Computed values

monoclinic HfO2 [P21/c], C on O's site next to Si on Hf's site, on the O site with 4 Hf neighbours at a mean 2.20 Å, net spin 1 μB at charge +1 and 0 μB at charge 0 | HISS (remark: it has rearranged away from the named sites; one charge is never the lowest (negative U); such barriers missed their lab check, and real ones can be far lower) | classical capture barrier from the configuration-coordinate curves (electron capture at charge +1) 0.27 eV | Marcus capture barrier (electron capture at charge +1) 0.21 eV
Ir(CH2CHCH2)* → Ir(CH2CHCH)* + H* on Si-terminated IrSi(011) (b < a < c) with 2.5 Cl nm⁻² preadsorbed, cell cross-section 1.57 nm^2 | harmonic transition-state theory on RPBE//rev-vdW-DF2 (remark: the barrier may be too low, as DFT didn't follow the whole path) | log10 of the forward rate constant in s⁻¹ (200 °C) -4.9 | log10 of the forward rate constant in s⁻¹ (300 °C) -1.7 | log10 of the forward rate constant in s⁻¹ (400 °C) 0.7 | log10 of the backward rate constant in s⁻¹ (300 °C, per site at unit coverages) 5.6
tetragonal Nb4N3 [I4/mmm, tetragonal], Mn_i defect | optB86b-vdW on r2SCAN geometries (remark: not checked against measurements) | solution energy (against bulk Mn) 3.78 eV
HZO (HfZrO4) [Pc, monoclinic], (V_O + W_Hf) complex, polar orthorhombic phase, Hf and Zr in alternate (001) planes, charge +2, on the O site with 2 Hf at 2.13 to 2.25 Å and 2 Zr at 2.13 to 2.26 Å, atom: Hf with 6 O at 2.01 to 2.22 Å, 2.4 Å from the defect | r2SCAN ΔSCF (remark: such values missed their lab check, which had only other elements; the ground state's spin is unsure; the frozen core may make Hf's shifts 10 to 20% too large) | core-level Hf 4f binding-energy shift (relative to the perfect crystal) -0.05 eV | initial-state part of the Hf 4f shift (relative to the perfect crystal) 0.03 eV | final-state (screening) part of the Hf 4f shift (relative to the perfect crystal) -0.08 eV